Calculated properties

r2SCAN+U and HSE06 gives monoclinic Mn5O8 (space group #12) a strongest infrared line of 437 cm-1, a strongest infrared line's intensity of 2425 km/mol, a total infrared intensity of 11285 km/mol and a highest polar longitudinal frequency of 731 cm-1.

r2SCAN+rVV10 and r2SCAN predicts that tetragonal Ba2SeS (space group #141) has a strongest infrared line of 128 cm-1, a strongest infrared line's intensity of 427 km/mol, a total infrared intensity of 1125 km/mol and a highest polar longitudinal frequency of 239 cm-1.

PBEsol+U predicts that AlRuO4 (space group P21/c) has a strongest infrared line of 494 cm-1, a strongest infrared line's intensity of 2035 km/mol, a total infrared intensity of 9490 km/mol and a highest polar longitudinal frequency of 756 cm-1.

r2SCAN+rVV10 and r2SCAN gives triclinic GaS2 (space group #2) a strongest infrared line of 274 cm-1, a strongest infrared line's intensity of 211 km/mol, a total infrared intensity of 684 km/mol and a highest polar longitudinal frequency of 416 cm-1.

r²SCAN predicts that monoclinic NaGaCr2O8 (space group #12) has a strongest infrared line of 840 cm-1, a strongest infrared line's intensity of 2579 km/mol, a total infrared intensity of 7923 km/mol and a highest polar longitudinal frequency of 1067 cm-1.

r2SCAN+U and HSE06 gives monoclinic FeHC5O4 (space group #12) a strongest infrared line of 1542 cm-1, a strongest infrared line's intensity of 2635 km/mol, a total infrared intensity of 6792 km/mol and a highest polar longitudinal frequency of 3214 cm-1.

r²SCAN gives trigonal SrCu2GeS4 (space group #154) a strongest infrared line of 401 cm-1, a strongest infrared line's intensity of 276 km/mol, a total infrared intensity of 1741 km/mol and a highest polar longitudinal frequency of 413 cm-1.

r2SCAN and HSE06 predicts that monoclinic Gd5O4(SeO3)2Br3 (space group #12) has a strongest infrared line of 328 cm-1, a strongest infrared line's intensity of 2160 km/mol, a total infrared intensity of 13008 km/mol and a highest polar longitudinal frequency of 918 cm-1.